We ran r2SCAN meta-GGA on the (010) face of Rh5Cr (space group Cmmm, No. 65) (11.2 Å thick film) and found that its density of states within about 0.2 eV of the Fermi energy is 1.115 states/eV per atom, its near-E_F spin polarization is 27.48 % and its largest on-site spin moment is 2.624 Bohr magnetons.

We ran HISS on ZnZrSc2 (space group P4/mmm, No. 123) and found that its density of states within about 0.2 eV of the Fermi energy is 0.682 states/eV per atom.

We ran PBEsol+SOC on the (10-10) surface of Au7Ag2 (space group P-31m) (8.6 Å film) (remark: doubtful) and found that its density of states within about 0.2 eV of the Fermi energy is 0.236 states/eV per atom.

We ran HSEsol on BaScSi (space group P4/nmm) and found that its density of states within about 0.2 eV of the Fermi energy is 0.630 states/eV per atom.

We ran HSEsol+SOC on V5Ge (space group Cmmm) and found that its density of states within about 0.2 eV of the Fermi energy is 0.537 states/eV per atom.

We ran WC on the (001) face of In8Mg (space group I4/mmm, No. 139) (7.3 Å thick film) (remark: doubtful) and found that its density of states within about 0.2 eV of the Fermi energy is 0.180 states/eV per atom.

We ran DFT (PBEsol) on the (11-20) face of InNb4C2Se (space group P-6m2, No. 187) (8.1 Å thick film) and found that its density of states within about 0.2 eV of the Fermi energy is 0.579 states/eV per atom.

When the (100) face of RhIr2Fe (space group I4/mmm, No. 139) (3.8 Å thick film) is calculated with r2SCAN+rVV10, the density of states within about 0.2 eV of the Fermi energy is 1.192 states/eV per atom, the near-E_F spin polarization is -19.55 % and the largest on-site spin moment is 3.351 Bohr magnetons.